With r2SCAN meta-GGA, we obtain for Ru2Rh (space group P-6m2) a calculated E<sub>g</sub> of 0.00 eV. With HSE06 hybrid DFT, we obtain for HfRhSi<sub>2</sub> (space group No. 31) (on the lattice of HfNiSi2) a calculated E<sub>g</sub> of 0.00 eV. With DFT (PBEsol), we obtain for AuInSe<sub>2</sub> (space group No. 1) a calculated E<sub>g</sub> of 1.19 eV. Calculations on BaBe<sub>2</sub>N<sub>2</sub> (space group No. 140) with HSE06 hybrid DFT yield a calculated E<sub>g</sub> of 2.33 eV.